Calculated properties

SbSiTi(1 0 0) surface [No. 129], slab thickness = 9.0 Å by r2SCAN meta-GGA -> workfunction 4.4 eV
S5SeTa2W [No. 8], 2D sheet, 1 monolayer by r2SCAN-L (remark: doubtful) -> workfunction 5.7 eV
CuBr2 [C2/m], sheet, 1 layer by r2SCAN+rVV10 -> workfunction 6.2 eV
IrRh2Ta3(1 0 1) surface [No. 123], slab thickness = 11.0 Å by DFT (PBEsol) -> workfunction 4.4 eV
AlPt4Sc2Si(0 1 0) surface [No. 38], slab thickness = 3.5 Å by HSE06 hybrid DFT (remark: doubtful) -> workfunction 3.5 eV
L10 RhV(1 0 1) surface, slab thickness = 4.3 Å by MS-B86bl (remark: doubtful: the cells may differ in a second way, such as a distortion that only some of them made, so their differences needn't come from the stated change) -> workfunction 4.6 eV
ordered BiSbSe1.5Te1.5, iodine substitutional on selenium (ISe) (3-fold site) in a sheet, substitution level 1/6 by HSE06 hybrid DFT (remark: doubtful) -> workfunction 4.4 eV
AuLaPdSn2(0 1 0) surface [No. 11], slab thickness = 4.6 Å by HISS+SOC -> workfunction 4.4 eV
rhombohedral C6Ca(10-10) surface, slab thickness = 6.2 Å by PBEsol+D3(BJ) -> workfunction 3.2 eV
Nb3B4 [Immm], (010) surface, 6.6 Å film by HSE06 hybrid DFT -> workfunction 4.5 eV [experiment: Nb3B4 (Immm): work function = 3.88 eV (extrapolated to 0 K from linear high-temperature dependence)]
CoNi2Zn [I4/mmm], (100) surface, 3.5 Å film by HSE12 (remark: doubtful: the cells may be in different spin or electronic states, so their differences needn't come from the stated change) -> workfunction 4.2 eV
Al2Sc(11-20) surface [No. 191], slab thickness = 11.1 Å by DFT (PBEsol) -> workfunction 4.3 eV